First-principles data

Within r2SCAN+rVV10, Ta2Te3S (P-6m2) is found to have a density of states at the Fermi energy including spin-orbit interaction of 0.79 per eV per atom.

WAl2 (P6_422) was studied in r²SCAN, where its density of states at the Fermi energy including spin-orbit interaction equals 0.66 per eV per atom and its binding energy per atom relative to free atoms (SOC included) equals 4.95 eV/atom.